Simulation summary

near-interface N_C in SiO2/4H-SiC (polar faces), 3.9 Å into the 4H-SiC from interface 1, the Si face, (0001), of 4H-SiC against SiO2 / HISS (remark: one site in one model; shallow levels aren't counted) / stable charge with the Fermi level at the VBM of 4H-SiC 1 e / stable charge with the Fermi level at the CBM of 4H-SiC -1 e